First-principles data

Q: What does DFT (r2SCAN) give for Hf6GaSb (hafnium gallium antimonide) (Pm-3, no. 200)?
A: The formation energy from the elements is -0.2 eV/atom.

Q: What does DFT (r2SCAN) give for Ag3ScGeO5 (P-1, no. 2)?
A: The density ρ is 6.62 g/cm^3, the signed distance to the hull of all other phases (positive above) is 34 meV/atom and the E_coh is 4.63 eV/atom.

Task: estimate the DFT (r2SCAN) result for BeAl3B6O13(OH)3 (R3m, no. 160).
Answer: volume per atom 7 Å³/atom

Q: What does r2SCAN+rVV10 give for Cu2RuS3 (Pca21)?
A: The density ρ is 6.12 g/cm^3, the signed distance to the hull of all other phases (positive above) is 59 meV/atom and the E_coh is 4.45 eV/atom.

Task: estimate the DFT (PBEsol) result for a (110)-oriented surface of V-In-Sn compound V9InSn2 (Cmcm, no. 63).
Answer: E_vac − EF 4.5 eV

Q: What does LDA against the same mixture relaxed again give for Ba3FeTiN4 (barium iron titanium nitride) (C2/c, no. 15) (compare: mixture)?
A: The energy above the competing phase assemblage in the local-density approximation is 9 meV/atom.

Q: What does r2SCAN+U give for iron(III) titanate (Pm, no. 6)?
A: The net magnetization after relaxing the spin orientations is 0.00 T and the resultant moment per magnetic site with spin orientations relaxed is 0.00 Bohr magnetons.

Q: What does r2SCAN+rVV10 give for In2TeS5 (P-3m1, no. 164)?
A: The density ρ is 3.84 g/cm^3, the signed distance to the hull of all other phases (positive above) is 206 meV/atom, the E_coh is 3.17 eV/atom and the total DOS at the Fermi energy is 0.13 per eV per atom.

Task: estimate the r2SCAN+U result for Mn13O16(PO4)2 (I4_122, no. 98).
Answer: site magnetic moment (max.) 4.24 Bohr magnetons, magnetic polarization J 1.48 T and energy of the lowest non-ferromagnetic order relative to the ferromagnetic state 13 meV per magnetic atom

Q: What does r2SCAN+rVV10 give for CsScGeS4 (I222, no. 23)?
A: The volume per atom is 32 Å³/atom.

Task: estimate the hybrid DFT (HSE06) result for Ag4Fe2InAlO8 (C2/m).
Answer: calculated VBM–CBM gap 2.3 eV

Task: estimate the r2SCAN+U+rVV10 result for AuCr2SbO4 (R3).
Answer: volume per atom 13 Å³/atom